Simulation summary

ordered AlP0.75As0.25 (#8) by DFT-HSE06 -> computed E_gap 2.19 eV
tungsten tin sulfide WSnS4, 2D sheet by DFT (LDA) -> work function Φ 6.18 eV
β-trisilicon tetranitride (#176) by MACE-MPA-0 (machine-learned potential) -> E − E(I-43d) -118.9 meV atom⁻¹
SrFeOTe (#63) by DFT-PBEsol -> formation energy -1.13 eV per atom